Simulation summary

1. Ir$_{4}$LaGe$_{6}$, (001)-oriented film, ~9 Å thick, indexed on the ordered crystal's axes, outermost Ge replaced by Sn: rev-vdW-DF2 work function 4.56 eV
2. Mo$_{3}$Hf$_{2}$Ge$_{4}$ (100) surface (P2$_{1}$/c), 12.8 Å thick: HISS average DOS within approximately ±0.2 eV of the Fermi level 0.391 states/eV per atom
3. ordered Ca$_{2}$Sn$_{0.5}$Ge$_{0.5}$Te$_{3}$ (C2/m): WC (remark: doubtful: it includes the strain energy of another functional's geometry) E$_{mix}$ (ref. Ca$_{2}$SnTe$_{3}$ and Ca$_{2}$GeTe$_{3}$, both Immm) 0.345 meV atom⁻¹
4. NaCrF6 (Fm-3m), (001) surface, 8.1 Å film: r²SCAN+rVV10 electron affinity 7.61 eV
5. Co$_{8}$Nb$_{2}$TaTi (P$\bar{4}$m2), neutral Nb on the Co site (site 2 of 2), 24-site supercell, all Δμ = 0 relative to the elemental phases: DFT (r2SCAN) (remark: doubtful) defect formation energy 0.70 eV
6. VScO$_{4}$ (Cmcm), Sn dopant on a vanadium site, 1-in-6 replacement: DFT (r2SCAN) substitution energy E$_{sub}$ 6.73 eV
7. CsRbMg4Hg4As6 (Fmmm): LAK (remark: doubtful: it includes the strain energy of another functional's geometry) E$_{form}$ -0.27 eV atom⁻¹
8. PdPtLa$_{2}$P$_{2}$ (P$\bar{6}$m2): optB86b-vdW average DOS within approximately ±0.4 eV of the Fermi level 0.393 states/eV per atom